Calculated properties

* dissociative attachment of an electron to an isolated WCl₅(thf) molecule to give WCl₄(thf) and an atomic chlorine anion, thf: tetrahydrofuran: r2SCAN-D4//ωB97X-D3(BJ) (remark: not checked against measurements) thermodynamic energy threshold E_thr at 0 K -0.54 eV
* the gas-phase dissociative ionization e⁻ + SnEt4 → SnEt3 + C2H5⁺ + 2 e⁻: CCSD(T)//ωB97X-D3(BJ) (remark: not checked against measurements) thermodynamic energy threshold E_thr at 0 K 10.91 eV
* gas-phase dissociative ionization e⁻ + MgCp(SiH3) → Mg(SiH3)⁺ + Cp + 2 e⁻: B2GP-PLYP-D3(BJ)//ωB97X-D3(BJ) (remark: not checked against measurements) thermodynamic energy threshold E_thr at 0 K 10.08 eV
* gas-phase dissociative electron attachment e⁻ + NbF4(OtBu) → NbF3(OtBu) + F⁻: PBE0-D3(BJ)//ωB97X-D3(BJ) (remark: not checked against measurements) thermodynamic energy threshold E_thr at 0 K 2.07 eV